## gaseous SnF2Br2⁺, doublet, cation of: dibromodifluorotin
ωB97X-D3(BJ) results
centre-to-ligand Sn–F distance: 1.857 Å
centre-to-ligand Sn–Br distance: 2.462 Å
angle between two Sn–Br bonds: 75 °
Br–Sn–F interatomic angle: 116 °
angle between two Sn–F bonds: 113 °

## isolated neutral Br–Kr diatomic system, lowest state found, impact parameter b = 0, vs. E<sub>cm</sub>
scalar-relativistic LDA results
remark: not checked against measurements
r<sub>min</sub> at 1000 eV: 0.619 Å
r<sub>min</sub> at 3000 eV: 0.4342 Å

## amorphous SiO2 with 4.1 OH per nm², band of the C-H stretch of CH bonded to two C and Hf (5 modes per cell) at the reacting site after the step O-H* + O-Hf(C5H5)(NMe2)2* → (O)2Hf(C5H5)(NMe2)* + HNMe2 (earlier: HfCp(NMe2)3 binds at O-H and loses NMe2 as HNMe2), 1.5 nm² cell
rev-vdW-DF2 results
remark: one small patch, and a learned potential made the glass; the product may have lower forms
bond length averaged over the stretching bonds: 1.090 Å

## Al/Pt(111) (single adatom)
r²SCAN+rVV10 results
remark: this method missed its lab check on metal adatoms; the program warned about an electronic state
adatom adsorption energy, E<sub>ads</sub> = E(slab+atom) − E(slab) − E(atom): -5.277 eV

## Zn-Mo co-doped wurtzite AlN with 6.25% Zn and 2.08% Mo on the cation sites, σ = 0, monodomain, single SQS configuration, Al<sub>44</sub>Zn<sub>3</sub>MoN<sub>48</sub>
DFT-PBEsol results
remark: not checked against measurements
C11: 359 GPa
C12: 135 GPa
C13: 107 GPa
C33: 322 GPa
C44: 102 GPa

## reaction Ni(iPr-amd)2* + H* → Ni(iPr-amd)* + HiPr-amd* on Al/Ni-terminated NiAl(110), HiPr-amd: N,N'-diisopropylacetamidine, iPr-amd: N,N'-diisopropylacetamidinate
optB88-vdW//rev-vdW-DF2 results
remark: the same calculation in rev-vdW-DF2 missed its lab check; the saddle is only one stage's, and another may be higher; DFT didn't follow the whole path
reaction barrier referenced to the separately adsorbed reactants: 0.55 eV

## a 3-atom Zn cluster on bare AlN(10-10), lowest form found, unreacted with the surface
DFT-PBEsol results
remark: the same calculation in r2SCAN+rVV10 missed its lab check; the flat form isn't level
per-atom dissociation energy of the supported cluster into isolated adatoms: 0.05 eV
E_(N−1) + E<sub>1</sub> − E<sub>N</sub> (adsorbed clusters and isolated adatom): 0.16 eV
ΔE per atom relative to bulk metal: 0.56 eV
E<sub>bind</sub> per atom, free-atom reference (positive = stable): 1.02 eV

## O-precovered Ru(0001) (0.25 ML, hcp sites, 2×2), surface Ru atom (bonded to O and 9 Ru, and to Cl of the adsorbate; 1.1 Å below the adsorbate-free surface's top heavy atom; one of 4 alike) beside reacted Si(nPr)Cl3 (split into C3H7ClSi (on O and Ru) and 2 × Cl (on Ru)), θ = 0.99 nm⁻²
r²SCAN on r²SCAN+rVV10 geometries results
remark: other products may be lower
ground-state QTAIM charge of Ru: 0.33 e
QTAIM charge of Ru in the presence of the core hole, including the hole's charge: 0.01 e
max–min spread in initial-state Ru 3d5/2 chemical shifts among like atoms: 0.11 eV

## rs-Al<sub>0.83</sub>Sc<sub>0.17</sub>N with 12.5 cation% In, zero pressure, one Al<sub>34</sub>Sc<sub>8</sub>In<sub>6</sub>N<sub>48</sub> SQS
HSE06 on r²SCAN+rVV10 geometries results
remark: the same calculation in r2SCAN+rVV10 missed its lab check
energy relative to the wurtzite-type (B4) structure: 310.8 meV per formula unit

## an intermediate of the gas-phase ligand exchange MoF6 + AlH(CH3)2 → MoHF5 + Al(CH3)2F, singlet, with both the old and the new bonds
ωB97X-D3(BJ) results
Al–F distance (bond formed in the reaction): 1.76 Å
Mayer bond order for the aluminum–fluorine bond established in the course of the reaction: 0.67

## amorphous ternary oxide containing gallium and zinc in a mole ratio of 5 to 1, Ga atom (neighbours O at 1.80, 1.83, 1.88 and 1.90 Å; nearest metal Ga at 3.06 Å; 4.47 Å from the defect) at an O vacancy (charge +1; the missing O was bonded to 3 Ga; nearest metals Ga at 1.7 Å, Ga at 1.7 Å, Ga at 1.9 Å, Ga at 3.2 Å and Zn at 3.3 Å)
DFT-r2SCAN results
remark: a learned potential made the glass; this form is never the stable one in HSE06
s-projected atomic spin population (PAW sphere): 0.010 electrons
p-projected spin density integrated over the atomic PAW sphere: 0.010 electrons
atomic d spin population ρ<sub>d</sub> within the PAW radius: 0.002 electrons

## N-doped tetragonal (P42/nmc) ZrO<sub>2</sub> with N on 3.12% of anion sites and charge-compensating O vacancies on 1.56% of O sites, pseudomorphic to the polar phase's (001) plane biaxially strained by 0%, adopting its own minimum-energy orientation, Zr<sub>32</sub>O<sub>61</sub>N<sub>2</sub> cell
r²SCAN+rVV10 results
remark: not checked against measurements
average high-frequency dielectric constant ε<sub>∞</sub>: 5.18